Calculated properties

crystal & symmetry & method & result \\
\hline
Hf$_3$Ni & #63 & r²SCAN & calculated band gap 0.0 eV \\
Ni$_5$SbAs & #123 & r²SCAN & volume 13 Å^3/atom \\
Ag$_2$InGa$_2$ & #12 & r²SCAN & Ga–Ga nearest-neighbor distance 2.55 Å; NN Ag–Ga separation 2.65 Å; NN Ag–In separation 2.92 Å \\
Mg$_3$GeTe$_4$ & #121 & r2SCAN+rVV10 shifted to the HSE06 gap & calculated absorption edge offset above E$_g$ 0.68 eV; photon energy at which the direct absorption coefficient reaches 10 μm⁻¹ 2.32 eV; direct-transition absorption coefficient α(589 nm) 0.00 per μm; ideal solar cell efficiency η (thickness L = 0.5 μm, direct absorption) 11.4 % \\
Zr$_2$TiCo$_3$ & #74 & r²SCAN & plasma energy 3.85 eV; rms band velocity at the Fermi level 3.99 ×10⁵ m/s; ρ$_0$ × λ 14.4 ×10⁻¹⁶ Ω m²; lowest free-carrier plasma energy 3.74 eV; maximum Drude plasma frequency 3.95 eV; resistivity × MFP along the best axis 14.0 ×10⁻¹⁶ Ω m² \\
SrScPuO$_6$ & #163 & r2SCAN+U & principal EFG component V$_{zz}$ at the Sr site -1.62 ×10²¹ V/m²; EFG asymmetry parameter η at the Sr site 0.00; magnitude of the Sr quadrupole coupling constant 11.9 MHz; highest pure quadrupole resonance frequency of strontium 1.99 MHz; principal EFG component V$_{zz}$ at the Sc site 1.91 ×10²¹ V/m²; EFG asymmetry parameter η at the Sc site 0.00 \\
Fe$_4$CoIrSi$_2$ & #115 & r²SCAN & elastic shear modulus 94.6 GPa; Young's modulus E 249 GPa; Poisson's coefficient ν 0.32; density ρ 9.58 g/cm³; bulk modulus B 227 GPa; universal anisotropy index A^U 1.4 \\
RhPtGaAl & #99 & r²SCAN & principal EFG component V$_{zz}$ at the Rh site -1.44 ×10²¹ V/m²; EFG asymmetry parameter η at the Rh site 0.00; principal EFG component V$_{zz}$ at the Ga site 0.33 ×10²¹ V/m²; EFG asymmetry parameter η at the Ga site 0.00; magnitude of the Ga quadrupole coupling constant 1.36 MHz; highest pure quadrupole resonance frequency of gallium 0.681 MHz \\